{"compound": "3C-silicon carbide", "space_group": "F-43m", "system": "substitutional Zn impurity at the Si site, defect charge -2, concentration 1e20 cm⁻³, carrier-phonon scattering not included", "method": "HSE06 (partly with r2SCAN force constants) + T-matrix and Boltzmann transport", "remark": "the same calculation in r2SCAN missed its lab check on dopants that give free carriers; the defect's scattering is probably a little low; may not be converged in the phonon mesh", "lattice thermal conductivity (LTC) at T = 200 K [W/m·K]": 368, "lattice thermal conductivity (LTC) at T = 400 K [W/m·K]": 194, "lattice thermal conductivity (LTC) at T = 600 K [W/m·K]": 137}